{"formula": "ZrRuSi", "sg": "P2₁/m", "xc": "hybrid DFT (HSE06)", "computed E_gap [eV]": 0.00, "experimental value": "ZrRuSi (Fe2P type, P-62m): band gap = 0 eV (a metal, no gap)"}
{"formula": "PrMo₂Si₂C", "sg": "P4/mmm", "case": "ε_biax = -1.5% in the (001) plane", "xc": "MACE-MPA-0 (machine-learned potential)", "strain energy [meV/atom]": 10.11, "⟨σ∥⟩ (tension positive) [GPa]": -6.902}
{"formula": "Ca₂MnI₆", "sg": "P3̄1m", "case": "1 GPa", "xc": "evGW0@r²SCAN", "computed E_gap [eV]": 4.87}
{"formula": "Re₂GaC", "sg": "C2/m", "xc": "DFT (LDA)", "remark": "doubtful: it includes the strain energy of another functional's geometry", "energy relative to the P63/mmc phase [meV/atom]": -19.90}
{"formula": "NaCl-type CdTe", "case": "ε_biax = -1.5% in the (110) plane", "xc": "hybrid DFT (HSE06)", "computed E_gap [eV]": 0.00, "experimental value": "unstrained CdTe (F-43m): band gap = 1.45 eV (bulk)"}
{"formula": "ZrMnCoSn", "sg": "F4̄3m", "xc": "HISS", "Voigt-Reuss-Hill Poisson ratio ν_VRH": 0.215, "polycrystalline P-wave velocity [km s⁻¹]": 6.347, "polycrystalline transverse sound velocity [km s⁻¹]": 3.825, "θD from elastic constants [K]": 512.0}
{"formula": "Fe₃CoNi₁₂", "sg": "P4/mmm", "xc": "r²SCAN+rVV10", "DOS near EF (about ±0.4 eV) [states/eV per atom]": 0.726, "spin polarization near EF [%]": -61.66, "highest spin magnetic moment among all atomic sites [Bohr magnetons]": 3.202}
{"formula": "MgAg₂ZrSe₄", "sg": "I4̄", "case": "(001) plane strained biaxially by +3.6%, remaining dimensions unchanged", "xc": "DFT-PBEsol", "electron band mass [m_0]": 0.69}
{"formula": "CsK₂I₃", "sg": "P3̄m1", "xc": "DFT-PBEsol", "elastic constant C13 [GPa]": 9.46, "elastic constant C33 [GPa]": 15.90, "elastic constant C44 [GPa]": 9.33, "Voigt-Reuss-Hill Poisson ratio ν_VRH": 0.292, "polycrystalline P-wave velocity [km s⁻¹]": 2.312, "polycrystalline transverse sound velocity [km s⁻¹]": 1.252}
{"formula": "Al₇As₄Sb₃", "sg": "R3", "xc": "hybrid DFT (HSE06)", "computed direct band gap [eV]": 2.403, "directional harmonic mean hole mass ⟨1/mh*⟩⁻¹ [m_0]": 0.239}
{"formula": "Ta3Ni", "sg": "Pm-3n", "xc": "AM05", "remark": "doubtful: the average over energy may be far from the value at the Fermi level itself, and can even change the other way", "DOS near EF (about ±0.2 eV) [states/eV per atom]": 0.981}
{"formula": "Hf4FeZn3", "sg": "P4/mmm", "case": "spins alternating (001) planes", "xc": "DFT-PBEsol", "volume per atom [Å^3/atom]": 16.7}